Computed values

reactant complex of the gas-phase abstraction Co(acac)2 + Cl → Co(CH3C(O)CHC(CH2)O)(acac) + HCl, quintet; acac: acetylacetonate
functional: PW6B95-D3(BJ)//ωB97X-D3(BJ)
remark: not checked against measurements
298 K enthalpy referenced to the isolated reactants: -126.6 kJ/mol

Si(100)-(2×1) slab with one OH at the same end of every dimer in a row and one H at the opposite end, intact adsorbed EtCOOH, adsorbed at an areal density of 0.85/nm²
functional: r2SCAN on r2SCAN+rVV10 geometries
remark: the surface is metastable, as it has a lower form; at best metastable, as a reacted form is lower
E_vac(with adsorbate) − E_vac(without adsorbate): -0.13 eV

Ti–O bond cleavage by H3PO4 in the titanium silicate cluster model TiF3-OSi(OH)3 in aqueous solution, 3 extra explicit H2O, [etchant] = 1 M, incoming ligand coordinates to the metal first
functional: ωB97M-V/SMD//B3LYP-D4
remark: this method missed its lab check; includes the metal's uptake of water; the metal may hold too few waters; forms with a further bridge, which can be much lower, were left out
electronic energy change from the isolated reactants to the product complex: -125.2 kJ/mol

beta-Si3N4 [P6_3/m], complex formed by a substitutional C impurity at the Si site and a substitutional Ti impurity at the Si site, charge -3, spin 1/2, about C1 symmetry, nucleus: Si with 4 N at 1.67 to 1.76 Å, 3.03 Å from the atom with the most spin
functional: DD-PBE0 on HSE06 geometries
remark: the isotropic part lacks core polarization
²⁹Si isotropic hyperfine coupling constant: -24.9 MHz
axial spin-dipolar term b of the ²⁹Si A-tensor (A∥ = a_iso + 2b): -0.80 MHz